Simulation summary

crystal & space group & system & theory & computed smallest direct gap [eV] \\
\hline
barium copper bismuth sulfide (BaCuBiS$_{3}$) & No. 11 & under uniaxial strain of +0.75% in the [010] direction & GW (G0W0 from r2SCAN) & 1.458 \\
potassium silver oxide (KAgO$_{2}$) & No. 47 & - & PBEsol+D3 & 1.221 \\